Task: estimate the rev-vdW-DF2//r2SCAN+rVV10 result for the reaction Hf(NEtMe)4 → Hf(NEtMe)3* + NEtMe* (Hf(NEtMe)4 = tetrakis(ethylmethylamido)hafnium) at a full inhibitor layer of pyridine (bound by pyridine → C5H4N* + ½ H2; 4.7 per nm²) on bare W(110) (1.48 nm² cell) (remark: not checked against measurements; from a constrained structure, not a true saddle; the inhibitors move aside, over an unknown barrier).
Answer: ΔE‡ relative to the separated reactants 4.92 eV, reaction barrier from the adsorbed state 5.54 eV and increase in TS energy caused by the inhibitor, relative to the uninhibited surface, each at its best site 7.62 eV

Q: What does r2SCAN+rVV10 give for HfO$_2$ in the polar orthorhombic phase (space group Pca2_1, No. 29) with uncompensated V_O on 1.56% of O sites ((111) film at +2% biaxial strain, Hf32O63 cell, single domain, axis 1 the long one and 3 along the polarization as counted from fluorite) (remark: not checked against measurements)?
A: The stiffness matrix element C11 is 334 GPa, the stiffness matrix element C22 is 392 GPa, the stiffness matrix element C33 is 382 GPa, the stiffness matrix element C23 is 116 GPa, the stiffness matrix element C13 is 87 GPa and the stiffness matrix element C12 is 119 GPa.